compound  symmetry  case  theory  remark  result
CdHfN2  P3m1  -  r2SCAN  -  largest eigenvalue of κ_lat (r2SCAN, phonon BTE, T = 300 K) 8.39 W m⁻¹ K⁻¹
MgHg₂ZnS₄  #82  -  r2SCAN+rVV10  -  magnetic moment per atom 0.00 μB per atom
TiNbB4  P6/mmm  -  r2SCAN  -  magnetic moment per atom 0.00 μB per atom
Sc2SnTe4  C2/m  (100) surface  r2SCAN  -  E_surf 0.11 J/m²
ZnInGaO₄ (indium gallium zinc oxide)  #160  -  r2SCANh  -  V/N 11.5 Å3/atom
Tb₂Mo₂C₃  #12  -  r2SCAN  -  V/N 14.9 Å3/atom
CuGaSnS₄  #82  temperature: 300, mass of: Sn, mass: 70.0  Boltzmann equation in r2SCAN, with Sn's mass set to 70  -  relative coherence contribution to the lattice thermal conductivity at 300 K (BTE, r2SCAN, one element's mass changed) 0.78 %; four-phonon contribution to the total scattering rate of heat-carrying phonons at 300 K with one element's mass modified (BTE, r2SCAN) 16.3 %; phonon mean free path at 50% cumulative lattice thermal conductivity at 300 K (BTE, r2SCAN, one element's mass changed) 143.4 nm; κ_ph,a (300 K, r2SCAN BTE, modified mass for one atomic species) 8.65 W m⁻¹ K⁻¹; b-direction κ_ph at 300 K from the Peierls–Boltzmann equation at the r²SCAN level, with one element assigned a different atomic mass 8.65 W m⁻¹ K⁻¹; lattice thermal conductivity along the c axis at 300 K (BTE, r2SCAN, one element's mass modified) 11.58 W m⁻¹ K⁻¹
CrSi2-type niobium digermanide  -  -  r2SCAN  -  relative spread of the superconducting gap Δ_k across the Fermi surface in r2SCAN 22 %; r2SCAN superconducting coherence length in the clean limit 49 nm; r2SCAN London penetration depth λ_L in the clean limit 74 nm; twice the first moment of the Eliashberg function α²F(ω) in r2SCAN 324 meV²; logarithmically averaged phonon energy ħω_log 20.0 meV
GaPO4  I-4  (213) surface  r2SCAN  may be polar  E_surf 1.25 J/m²
LaBiSe₃  #63  -  Boltzmann equation in r2SCAN+rVV10  -  relative coherence contribution to the lattice thermal conductivity at 300 K (BTE, r2SCAN) 17.64 %; lattice thermal conductivity anisotropy ratio κ_max/κ_min at 300 K (BTE, r2SCAN) 1.69; minimum over directions of the lattice thermal conductivity κ_l at 300 K from r2SCAN Boltzmann transport 0.93 W m⁻¹ K⁻¹; average phonon broadening relative to mode frequency at 300 K from the BTE with the r2SCAN functional 4.35 %; average lattice thermal conductivity at 300 K from the Boltzmann transport equation with r2SCAN 1.15 W m⁻¹ K⁻¹
AgScS₂  #160  -  HSE06+D3  -  magnetic moment per atom 0.00 μB per atom
Sc₂GaP  #63  -  Boltzmann equation in r2SCAN+rVV10  without scattering by electrons; metallic, and in good metals electrons carry most of the heat; the lattice part leaves out scattering by electrons, so may be too high  lattice thermal conductivity anisotropy ratio κ_max/κ_min at 300 K (BTE, r2SCAN) 3.32; minimum over directions of the lattice thermal conductivity κ_l at 300 K from r2SCAN Boltzmann transport 5.10 W m⁻¹ K⁻¹; average lattice thermal conductivity at 300 K from the Boltzmann transport equation with r2SCAN 12.16 W m⁻¹ K⁻¹; direction-averaged lattice thermal conductivity κ_L for 20 nm grains at 300 K from dispersion-corrected r2SCAN 5.02 W m⁻¹ K⁻¹
ordered Mg₀.₂Cd₀.₈Te  #119  -  Boltzmann equation in r2SCAN+rVV10  -  relative coherence contribution to the lattice thermal conductivity at 300 K (BTE, r2SCAN) 2.66 %; lattice thermal conductivity anisotropy ratio κ_max/κ_min at 300 K (BTE, r2SCAN) 1.25; minimum over directions of the lattice thermal conductivity κ_l at 300 K from r2SCAN Boltzmann transport 3.02 W m⁻¹ K⁻¹; average phonon broadening relative to mode frequency at 300 K from the BTE with the r2SCAN functional 2.18 %; r²SCAN+rVV10 κ_l,avg at T = 300 K 3.52 W m⁻¹ K⁻¹
ZnAl2GeN4  Pmn21  temperature: 900, bands: hse06, carriers: electrons, doping: 19  phonons at Γ and the response to a field (r2SCAN)  -  AMSET input static dielectric constant ε_0 8.9; effective polar phonon frequency in energy units 96 meV
CsTlPb  #8  -  PBEsol  -  calculated band gap 0.00 eV
Ba₂MgWO₆ (barium magnesium tungstate)  #225  temperature: 300  Boltzmann equation in PET-MAD, on a structure that the potential relaxed and DFT didn't  -  average κ_L at 300 K (MLIP, BTE) 8.14 W m⁻¹ K⁻¹; lattice thermal conductivity along the most conductive direction at 300 K from the Boltzmann transport equation with a machine-learned potential 8.14 W m⁻¹ K⁻¹; smallest principal value of the MLIP-based BTE lattice thermal conductivity tensor at 300 K 8.14 W m⁻¹ K⁻¹; lattice thermal conductivity anisotropy ratio κ_max/κ_min at 300 K (BTE, machine-learned potential) 1.00; Tr(κ_L)/3 of the isotope-pure crystal at 300 K from the phonon Boltzmann equation with an ML interatomic potential 8.25 W m⁻¹ K⁻¹; average phonon broadening relative to mode frequency at 300 K from the BTE with a machine-learning force field 1.48 %
Nd₃NSe₃  #62  -  r2SCAN with independent particles and HSE06's gap, where absorption reaches 1 per μm  0.48 eV above the gap  E(α = 1 μm⁻¹) 2.18 eV
9R-BaGeO3  R-3m  temperature: 300  Boltzmann equation in PBEsol  -  average lattice thermal conductivity at 300 K from the Boltzmann transport equation (PBEsol) 3.48 W m⁻¹ K⁻¹; phonon thermal conductivity κ_ph in the direction where it is lowest, from the Boltzmann equation with the PBEsol functional at 300 K 3.28 W m⁻¹ K⁻¹; ratio of highest to lowest directional lattice thermal conductivity at 300 K from the Boltzmann transport equation with PBEsol 1.09; mean frequency-normalised phonon broadening at 300 K from Boltzmann transport with the PBEsol functional 2.70 %; ratio of off-diagonal to total phonon thermal conductivity at 300 K in a PBEsol BTE calculation 11.38 %
LiSc₄Al₃  #166  -  r2SCAN  -  theoretical density 2.84 g cm⁻³; energy relative to the most stable decomposition products 16 meV atom⁻¹; cohesive energy E_c 3.92 eV atom⁻¹; DOS(E_F) 0.62 per eV per atom
LaGaTe₂  #166  temperature: 900, bands: hse06, carriers: electrons, doping: 19  phonons at Γ and the response to a field (r2SCAN)  -  AMSET input static dielectric constant ε_0 28.3; effective polar phonon frequency in energy units 16 meV
Lu2Pt2O7  Fd-3m  -  r2SCANh  -  calculated direct band gap 3.44 eV; theoretical density 11.13 g cm⁻³; energy relative to the most stable decomposition products -136 meV atom⁻¹
Cd₂Si₂AsP₃  #5  -  r2SCAN  -  largest eigenvalue of κ_lat (r2SCAN, phonon BTE, T = 300 K) 10.55 W m⁻¹ K⁻¹
ordered Sn₀.₈₇₅Si₀.₁₂₅O₂  #71  -  r2SCAN  -  V/N 11.5 Å3/atom
CaSiTeO₆  #149  -  r2SCAN  -  bulk modulus B_0 130 GPa